Calculated properties

Crystal, Symmetry, System, Method, Result
Sr-Ca-Au-Ga compound SrCaAu2Ga2, No. 164, +1.5% axial strain in the [1-100] direction, DFT-PBEsol, lowest zone-center optical phonon frequency (negative if imaginary) 56.54 1/cm
TaSnSe2 (tantalum tin selenide), No. 187, -, DFT-PBEsol, lowest zone-center optical phonon frequency (negative if imaginary) 29.01 1/cm
ZnO (zinc oxide), -, ε_biax = +1.2% in the (10-10) plane, hybrid DFT (HSE06), lowest zone-center optical phonon frequency (negative if imaginary) 98.30 1/cm
Na2AgCl3, Immm, "+2% biaxial strain in the (001) plane, other dimensions held", PBE0, lowest zone-center optical phonon frequency (negative if imaginary) 48.81 1/cm
SnSiGe2, No. 156, -, GFN1-xTB (tight binding), lowest zone-center optical phonon frequency (negative if imaginary) 25.47 1/cm
KGaSe2, I4/mcm, -, hybrid DFT (HSE06), lowest zone-center optical phonon frequency (negative if imaginary) 75.10 1/cm
Hg4MgSTe4, No. 119, ε_biax = +0.75% in the (001) plane, MACE-MPA-0 (machine-learned potential), lowest zone-center optical phonon frequency (negative if imaginary) 20.85 1/cm
PdNiSn, P42/mmc, -, hybrid DFT (HSE06), lowest zone-center optical phonon frequency (negative if imaginary) -38.21 1/cm
Pt2TiSe5Te, No. 8, -, r2SCAN+D3(BJ), lowest zone-center optical phonon frequency (negative if imaginary) 31.36 1/cm
Sr-Mg-In-Sn compound SrMg2InSn, No. 107, -, PET-OMAD-S (machine-learned potential), lowest zone-center optical phonon frequency (negative if imaginary) 64.41 1/cm
SrCaAg2, P4/mmm, -, DFT-PBEsol, lowest zone-center optical phonon frequency (negative if imaginary) 66.45 1/cm; ab-plane electron-phonon resistivity at room temperature 13.86 micro-ohm cm; c-axis resistivity due to electron-phonon scattering at room temperature 13.99 micro-ohm cm; total EPC strength λ 0.361; electron mean free path λ (300 K) 8.777 nm
Ag-Au compound Ag2Au, No. 139, "(001)-plane biaxial strain: +3%, cell clamped out of plane", hybrid DFT (HSE06), lowest zone-center optical phonon frequency (negative if imaginary) 69.35 1/cm
KLi2F3 (potassium lithium fluoride), No. 71, ε_biax = -1.6% in the (010) plane, DFT-PBEsol, lowest zone-center optical phonon frequency (negative if imaginary) 124.0 1/cm
Sc-Ru-Pt compound Sc2RuPt, No. 123, "(100)-plane biaxial strain: +3%, cell clamped out of plane", hybrid DFT (HSE06), lowest zone-center optical phonon frequency (negative if imaginary) 115.6 1/cm
AgScI4, I-4, at 3 GPa, DFT-PBEsol, lowest zone-center optical phonon frequency (negative if imaginary) 32.87 1/cm; average high-frequency dielectric constant 5.934; orientationally averaged refractive index in the long-wavelength limit 2.436; birefringence Δn (ne − no) -0.041
Ag-Sc-Sn compound Ag2ScSn, No. 123, -, DFT-PBEsol, lowest zone-center optical phonon frequency (negative if imaginary) 82.49 1/cm; ab-plane electron-phonon resistivity at room temperature 17.67 micro-ohm cm; c-axis resistivity due to electron-phonon scattering at room temperature 12.96 micro-ohm cm; total EPC strength λ 0.317; electron mean free path λ (300 K) 8.174 nm
Pd-Ag compound PdAg5, No. 65, ε_biax = +1.6% in the (100) plane, DFT-PBEsol, lowest zone-center optical phonon frequency (negative if imaginary) 93.78 1/cm
Mn-Co-Ga compound MnCo3Ga4, No. 123, +1% axial strain in the [001] direction, DFT (r2SCAN), lowest zone-center optical phonon frequency (negative if imaginary) 87.45 1/cm
Zr2SSe3, No. 164, -, r2SCAN+rVV10, lowest zone-center optical phonon frequency (negative if imaginary) 66.75 1/cm
Y2HfO3, I4/mmm, -, DFT-PBEsol, lowest zone-center optical phonon frequency (negative if imaginary) 93.28 1/cm
Cd4S2SeTe, No. 8, -, Stillinger-Weber (force field), lowest zone-center optical phonon frequency (negative if imaginary) 69.95 1/cm
Zn3PbS2Se2, No. 6, -, PET-MAD-S 1.6 (machine-learned potential), lowest zone-center optical phonon frequency (negative if imaginary) 36.83 1/cm
Li2AlGaI8 (lithium aluminum gallium iodide), No. 5, -, DFT-PBEsol, lowest zone-center optical phonon frequency (negative if imaginary) 21.56 1/cm; average high-frequency dielectric constant 3.798; orientationally averaged refractive index in the long-wavelength limit 1.949
C38-type AlMnGe, -, ε_biax = +1% in the (110) plane, MACE-MPA-0 (machine-learned potential), lowest zone-center optical phonon frequency (negative if imaginary) 119.0 1/cm